DFT results

formula  case  theory  remark  solute segregation energy from its most stable site in bulk Mo to the most favourable segregation site (negative for exothermic segregation) [eV]
F at the Σ3 (111)[1-10] symmetric tilt grain boundary in bcc Mo  1.45 solute atoms per nm²  RPBE  the same calculation in r2SCAN missed its lab check  -2.07